Computed values

the surface step RhH(CO)$_{4}$* + H* → Rh(CO)$_{4}$* + H$_{2}$* on an Rh(111) slab carrying 9.9 preadsorbed H atoms per nm² (1.01 nm² cell) was studied in harmonic transition-state theory on r2SCAN+rVV10//rev-vdW-DF2 (remark: the same calculation in rev-vdW-DF2 missed its lab check on clean surfaces' barriers; an adsorbed state may be short-lived; it may split as it lands; the path may rise further; only an estimate, as no saddle converged; the slab's lower magnetic state isn't used; may be too fast, as any rise to the separated fragments isn't counted), where its log10 of the forward rate constant in s⁻¹ (200 °C, per site at unit coverages) equals 6.8, its log10 of the forward rate constant in s⁻¹ (300 °C, per site at unit coverages) equals 8.1 and its log10 of the forward rate constant in s⁻¹ (400 °C, per site at unit coverages) equals 9.0.
Within rev-vdW-DF2, CHCCHC* dissociation to CCHCC* + H* over Si-terminated HfSi(210) (lattice constants b < c < a) is found to have a C-H distance in the transition state (breaking bond) of 1.96 Å, a magnitude of the transition state's imaginary frequency (rigid slab) of 535 cm-1, a net Bader charge on the adsorbate in the transition state of -3.16 e and a zero-point correction to the forward barrier of -0.17 eV.
Within B3LYP-D4/C-PCM, the aqueous cleavage of the Si-O bond of Si(OH)F2-OSiH3 (a cluster model of SiO2) by HF2⁻ (6 further explicit waters, etchant at 1 mol/L, associative path) (remark: this method missed its lab check) is found to have a Gibbs energy rise at 25 °C (between the two points that set ωB97M-V's barrier) of 34.3 kJ/mol.
Within LAK on r2SCAN+rVV10 geometries, HfS$_{2}$ (P-3m1) with 11.1% of the Hf sites occupied by Ta (1.7×10²¹ cm⁻³) (bulk layered crystal, periodic array of neutral dopants, at the undoped r2SCAN+rVV10 lattice, no spin-orbit coupling) (remark: the same calculation in HSE06 missed its lab check) is found to have an optical effective mass along c (undoped host with as many electrons in rigid bands) of 8.10 m_e and an optical effective mass perpendicular to c (undoped host with as many electrons in rigid bands) of 0.517 m_e.
Within ωB97M-V//ωB97X-D3(BJ), the gas-phase dissociation Se(OH)(OtBu)⁺ → Se(OtBu)⁺ + OH (remark: not checked against measurements) is found to have a dissociation energy at 0 K of 2.98 eV.
An ordered monolayer of the carboxylic acid C19H38O2 (R-COOH → RCOO* + ½ H2, R = octadecyl) on unpassivated (001) face of β-Mo$_{2}$N was studied in BEEF-vdW on rev-vdW-DF2 geometries (remark: this kind of calculation missed its lab check; r2SCAN+rVV10's magnetism here may be an artefact), where its packing density with the lowest energy per molecule (out of 3.69 and 5.54) equals 3.69 molecules/nm².
The recoil ejection of GeO from the surface of O/Ge(100) at a coverage of 0.8 nm⁻² (substrate initially bare with p(2×2) buckled dimers) (kick along the outward normal to the group GeO as a whole with ligands that it shared with its neighbours, which has 2 Ge-Ge and 1 O-Ge bonds to the surface and whose Ge lies 0.07 Å below the highest atom, 1.28 nm² cell at 0 K) was studied in r2SCAN molecular dynamics (remark: this method missed its lab check on differences between elements' cohesive energies; a weaker kick sends it skimming sideways, and might free it in the end; the threshold for a recoil of one of its atoms alone could be quite different), where its threshold recoil energy equals 5.22 eV and its ratio of the threshold recoil energy to the frozen-atom removal energy equals 1.17.
Within HSE06 at r2SCAN's lattice, a complex of a Si dopant on a Ga site and a N dopant on a P site (Si$_{Ga}$–N$_{P}$) in 3C-gallium monophosphide (charge -1, Cs symmetry) is found to have a bond length N-Si (at the defect, 64-site cell, one k-point) of 1.725 Å.
Within harmonic transition-state theory on RPBE//rev-vdW-DF2, the reaction Ir(acac)(CO)$_{2}$* → Ir(acac)(CO)* + CO* on Ir(111) precovered with 5.6 NH per nm² (1.61 nm² cell, acac: acetylacetonate) (remark: the layer has a lower arrangement that the search missed; the search may have missed a lower arrangement of the layer; may be too fast, as any rise to the separated fragments isn't counted) is found to have a log10 of the forward rate constant in s⁻¹ (200 °C) of 7.8, a log10 of the forward rate constant in s⁻¹ (300 °C) of 8.8, a log10 of the forward rate constant in s⁻¹ (400 °C) of 9.5 and a log10 of the reaction probability per collision from the gas (300 °C, if the layer doesn't block it) of -10.3.
Within r2SCAN on HSE06 geometries, a complex of a Si antisite on the N site and a Si antisite on the N site (Si$_{N}$–Si$_{N}$) in beta-trisilicon tetranitride (charge -1, spin 1/2, on the N site with 3 Si at a mean 1.73 Å and the N site with 3 Si at a mean 1.73 Å, about C1 symmetry, nucleus: Si with 3 N at 1.75 to 1.81 Å and 1 Si at 2.17 Å, with the most spin) (remark: this charge is never the stable one; the isotropic part lacks core polarization) is found to have an isotropic ²⁹Si hyperfine coupling a of -91.4 MHz and an axial ²⁹Si hyperfine coupling b (A∥ = a + 2b) of -18.7 MHz.
Within harmonic transition-state theory on RPBE//rev-vdW-DF2, the reaction Ni(CH2CHCH2)* → Ni* + CH2CHCH2* on Ni/Si-terminated NiSi(010) (axes b < a < c) (remark: only an estimate, as no saddle converged) is found to have a log10 of the forward rate constant in s⁻¹ (200 °C) of 6.2, a log10 of the forward rate constant in s⁻¹ (300 °C) of 7.5, a log10 of the forward rate constant in s⁻¹ (400 °C) of 8.3 and a log10 of the backward rate constant in s⁻¹ (300 °C, per site at unit coverages) of 8.7.
Within r2SCAN+rVV10//rev-vdW-DF2, N$_{2}$H$_{4}$ adsorbate on Ru(0001) predosed with 1.3 cod per square nanometre (1.59 nm² cell, cod: 1,5-cyclooctadiene) (remark: the same calculation in rev-vdW-DF2 missed its lab check on clean surfaces; the clean surface's cell may differ in width) is found to have a change in adsorption energy from the clean surface (positive if weaker) of 0.47 eV.
Within rev-vdW-DF2//r2SCAN+rVV10, the reaction Zr(DME)* + 4 F* → ZrF4(DME)(g) (DME = 1,2-dimethoxyethane) at the added Zr atom (originally bonded to 6 F) on β-ZrF$_{4}$(100) with one ZrF$_{4}$ adunit (1.54 nm² cell) (remark: not checked against measurements) is found to have a desorption energy of the etch product of 2.08 eV.
Within G0W0@ωB97X-D3(BJ)//ωB97X-D3(BJ), gaseous MoCp(CO) (name: carbonyl(cyclopentadienyl)molybdenum) (remark: not checked against measurements; a ground state's spin is unsure) is found to have a binding energy of occupied level 1 (counted from the highest, with levels of like energy grouped) of 6.5 eV, a binding energy of occupied level 2 (counted from the highest, with levels of like energy grouped) of 6.7 eV, a binding energy of occupied level 3 (counted from the highest, with levels of like energy grouped) of 7.0 eV, a binding energy of occupied level 4 (counted from the highest, with levels of like energy grouped) of 7.2 eV, a binding energy of occupied level 5 (counted from the highest, with levels of like energy grouped) of 9.5 eV and a binding energy of occupied level 6 (counted from the highest, with levels of like energy grouped) of 9.7 eV.
a bilayer of GaSe-type GaInSe2 (Se-Ga-In-Se from the bottom) on SnSe2 in AbC BccB stacking (sites lettered from the bottom, anions in capitals, strained to a common lattice) was studied in optB86b-vdW (remark: not checked against measurements), where its valence band maximum relative to the vacuum above equals -6.068 eV and its conduction band minimum relative to the vacuum above equals -5.590 eV.
CH$_{3}$CH$_{2}$I* → CH$_{3}$CHI* + H* on Mo(110) precovered with 3.6 PF$_{3}$/nm² (1.12 nm² cell) was studied in rev-vdW-DF2 (remark: this method missed its lab check on clean surfaces' barriers; the path may rise further; any barrier to entering the layer is left out; only an estimate, as no saddle converged; further bonds break past the saddle; the top lies below the separated reactants or products), where its energy of the transition state relative to the gas-phase reactant equals -1.10 eV.